DFT results

Ca4PBiBrCl (space group P2/m) by HSE06 hybrid DFT (remark: doubtful: the cell and its end members may not have kept one structure) => energy of mixing from Ca4PBiBr2 and Ca4PBiCl2 in the P2/m structure 9.483 meV/atom